| compound | space group | case | method | result |
|---|---|---|---|---|
| Ti2HfMoC4 | C2/m | - | r2SCAN | shortest Hf nearest-neighbour distance 2.246 Å; distance from Hf to its farthest first-shell neighbor 2.247 Å |
| WMnO4 | Cmmm | - | HSE06 | magnetic moment 0.79 Bohr magnetons per atom |
| AlSbO4 | P3221 | - | PBE | calculated direct gap Eg,dir 2.778 eV |
| HgZnSeTe | R3m | uniaxial ε_[0001] = -3%, ε⊥ = 0 | PW91 | ΔE vs. the undeformed cell 7.487 meV/atom; σ_uniaxial (tensile > 0) -2.785 GPa |